First-principles data

Hf3ZrMo2N6 [R3], Pb substituting for Zr, 1 in 4 | LDA | density of states within about 0.4 eV of the Fermi energy: 0.400 states/eV per atom